α-cristobalite SiO2(101) with a surface Si–CH3 density of 4.9 nm⁻², surface C atom (bonded to 3 H, and to C of the adsorbate; 1.0 Å above the adsorbate-free surface's top heavy atom) beside reacted hexafluorobutadiene (turned into C5H3F6 (with CH3 from the slab, on Si)), θ = 0.61 nm⁻² by PBEsol ΔSCF on r²SCAN+rVV10 geometries (remark: its lab check passed, but had no case like this; other products may be lower) -> binding energy Eb of the carbon 1s level with respect to the vacuum level of the surface without adsorbates (calibrated to one measured line) 290.28 eV
bare Mo(110), C atom (in C5H15N2Si; bonded to 3 H and N; C-N 1.47 Å; one of 2 alike) of reacted SiMe2(NMe2)2 (split into C5H15N2Si (on Mo) and CH3 (on Mo)), coverage 0.89 per nm² by r²SCAN ΔSCF on r²SCAN+rVV10 geometries (remark: its lab check passed, but had no case like this; other products may be lower) -> binding energy Eb of the carbon 1s level with respect to the Fermi energy after calibration to one experimental line 285.76 eV
O-precovered Ru(0001) (0.25 ML, hcp sites, 2×2), C atom (bonded to 3 H and Si; C-Si 1.89 Å) of intact adsorbed SiMe3(NEt2), θ = 0.99 nm⁻² by RPBE ΔSCF on r²SCAN+rVV10 geometries (remark: its lab check passed, but had no case like this) -> binding energy Eb of the carbon 1s level with respect to the Fermi energy after calibration to one experimental line 283.64 eV
clean Si(100)-p(2×2) surface with asymmetric dimers, C atom (in C5H7O; bonded to O and 2 C) of reacted acetylacetone (enol) (split into C5H7O (on Si) and OH (on Si)), θ = 0.85 nm⁻² by PBEsol ΔSCF on r²SCAN+rVV10 geometries (remark: other products may be lower; less sure, as electrons probably drifted into a level that the hole pulls down) -> binding energy Eb of the carbon 1s level with respect to the vacuum level of the surface without adsorbates (calibrated to one measured line) 291.22 eV
hydroxylated monoclinic HfO2 (-111) facet with 2.3 terminal OH and 2.3 μ-OH groups per nm², C atom (bonded to H, C and N; 2.6 Å above the adsorbate-free surface's top heavy atom) of intact adsorbed imidazole, θ = 0.76 nm⁻² by PBEsol ΔSCF on r²SCAN+rVV10 geometries (remark: its lab check passed, but had no case like this) -> binding energy Eb of the carbon 1s level with respect to the vacuum level of the surface without adsorbates (calibrated to one measured line) 291.68 eV
clean (0001)-oriented α-Al2O3 surface, C atom (bonded to 3 H and C; one of 4 alike) of intact adsorbed Zr(NEtMe)4, θ = 0.73 nm⁻² by r²SCAN ΔSCF on r²SCAN+rVV10 geometries (remark: its lab check passed, but had no case like this) -> binding energy Eb of the carbon 1s level with respect to the vacuum level of the surface without adsorbates (calibrated to one measured line) 289.89 eV